Calculations on NaBa₃Ru₂O₉ in P-3m1 with HLE17 yield an electronic DOS in a window of about ±0.4 eV centered on the Fermi energy of 0.711 states/eV per atom. With DFT (LDA), we obtain for Ni₅Cu in P4/mmm an electronic DOS in a window of about ±0.2 eV centered on the Fermi energy of 1.547 states/eV per atom, a spin polarization near the Fermi level of -72.49 % and a maximum site-projected spin moment of 0.627 μ_B.